DFT results

Compound  Symmetry  Method  Result
orthorhombic Ca2HfS4  No. 65  r²SCAN  field gradient Vzz (Ca) -1.13 ×10²¹ V/m²; field gradient's asymmetry (Ca) 0.32; quadrupole coupling size (Ca) 1.12 MHz; highest NQR line (Ca) 0.237 MHz; field gradient Vzz (Hf) 6.09 ×10²¹ V/m²; field gradient's asymmetry (Hf) 0.85
monoclinic FeSn  No. 12  r2SCAN+SOC  magnetic anisotropy constant 0.53 MJ/m³; magnetic anisotropy energy 0.12 meV per magnetic atom; magnetic anisotropy field 1.7 T; magnetic hardness parameter 1.02; spin magnetisation 0.80 T
monoclinic RhInSn3  No. 12  r²SCAN  volume 23.6 Å³ per atom
SiSe2  I-42d  r2SCAN+rVV10  mean Bader charge (Si) 2.18 e; mean Bader charge (Se) -1.09 e
triclinic C21H15ClO2S  No. 2  r2SCAN+rVV10  quadrupole coupling size (Cl) 68.7 MHz; highest NQR line (Cl) 34.4 MHz
IrPd3Ga4  R3  r²SCAN  energy of formation -0.60 eV per atom
monoclinic LaZrF7  No. 4  r²SCAN  distance to the next valence band 0.00 eV
YBi2O4At  P4/mmm  r²SCAN  electrons per atom (filled shells, Y 4d) 1.1; band centre from the valence band top (filled shells, Y 4d) -3.93 eV; electrons per atom (filled shells, Bi 6s) 1.7; band centre from the valence band top (filled shells, Bi 6s) -9.37 eV; electrons per atom (filled shells, Bi 6p) 1.5; band centre from the valence band top (filled shells, Bi 6p) -4.33 eV
rhombohedral Li6AgF12  No. 148  r²SCAN  net moment 0.05 μB per atom
CdGeI4  C2/m  r2SCAN+rVV10 shifted to the HSE06 gap  refractive index at 589 nm (nearly perpendicular to the bc plane) 2.65; refractive index at 589 nm (at 3° from c) 2.75; refractive index at 589 nm (along b) 2.78
tetragonal SrFeF4  No. 140  r2SCAN+U  elastic constant (C11) 89.9 GPa; elastic constant (C12) 53.0 GPa; elastic constant (C13) 54.7 GPa; elastic constant (C33) 130 GPa; elastic constant (C44) 26.7 GPa; elastic constant (C66) 30.6 GPa
BaAt2·2H2O  C2/c  r2SCAN shifted to the HSE06 gap+SOC  refractive index at 589 nm (at 3° from c) 2.12; refractive index at 589 nm (nearly perpendicular to the bc plane) 2.15; refractive index at 589 nm (along b) 2.15
CaNi5  Imma  r²SCAN  states at the Fermi level per eV per atom of its element (Ca 3d) 0.16; states at the Fermi level per eV per atom of its element (Ni 3d) 0.88
monoclinic Ca2ScMoO6  No. 12  r2SCAN+U  nearest neighbours (Mo–O) 1.91 Å; nearest neighbours (Sc–O) 2.07 Å; nearest neighbours (Ca–O) 2.36 Å
orthorhombic Y4Ge2C  No. 64  r²SCAN  plasma frequency 0.83 eV; rms Fermi velocity 3.41 ×10⁵ m/s; resistivity times mean free path 261 ×10⁻¹⁶ Ω m²; lowest plasma frequency 0.57 eV; highest plasma frequency 1.06 eV; resistivity times mean free path along best axis 175 ×10⁻¹⁶ Ω m²
CaScPt2Zn2  P-3m1  r²SCAN  mean Bader basin volume (Ca) 14.3 Å³; mean Bader basin volume (Sc) 10.7 Å³; mean Bader basin volume (Pt) 28.9 Å³; mean Bader basin volume (Zn) 16.2 Å³